| Crystal | Space group | Method | Result |
|---|---|---|---|
| tetragonal Cr₂NiIr₉ | No. 123 | r²SCAN | bulk modulus 312 GPa |
| Zr6RhP2 | P-62m | r²SCAN | Zr–Rh nearest-neighbor distance 2.64 Å; Zr–P nearest-neighbor distance 2.79 Å |